Computed values

Within RPBE on r²SCAN geometries, the recoil ejection of Ti from the surface of initially adsorbate-free TiN(100) slab with O added at an areal density of 11.2 nm⁻² (Ti pushed directly away from the surface along its normal, 1 Ti-N and 4 Ti-O bonds holding it, 0.42 Å beneath the uppermost atom, 0.71 nm² cell at 0 K) (remark: not checked against measurements; the free atom's calculated spin isn't the real one's) is found to have a frozen-atom removal energy (to take neutral Ti far away with every atom frozen) of 17.23 eV.
Within r2SCAN, the recoil ejection of Al from the surface of clean (110) surface of aluminum (Al launched straight out along the surface normal, 11×Al-Al bonds, 1.28 Å under the highest atom, A = 0.90 nm², T = 0 K) (remark: this method missed its lab check on differences between elements' cohesive energies) is found to have a frozen-atom removal energy (to take neutral Al far away with every atom frozen) of 4.32 eV.
The recoil ejection of Ru from the surface of clean (10-10) surface of ruthenium (0 K, 0.92 nm² cell, outermost Ru kicked outward along the normal, 8 Ru-Ru bonds to the surface) was studied in r²SCAN+rVV10 on r²SCAN geometries (remark: the same calculation in r2SCAN missed its lab check on differences between elements' cohesive energies; r2SCAN probably overstates the slab's magnetism), where its frozen-atom removal energy (to take neutral Ru far away with every atom frozen) equals 8.08 eV.
Within r2SCAN, the recoil ejection of HfCl3 from the surface of chlorinated monoclinic HfO2(-111), with 2.3 terminal Cl and 6.9 bridging Cl per nm² (kick along the outward normal to the group HfCl3 as a whole with ligands that it shared with its neighbours, which has 4 Hf-O and 5 Cl-Hf bonds to the surface and whose Hf lies 2.16 Å below the highest atom, 1.31 nm² cell at 0 K) (remark: not checked against measurements) is found to have a frozen-atom removal energy (to take neutral HfCl3 far away with every atom frozen) of 15.31 eV.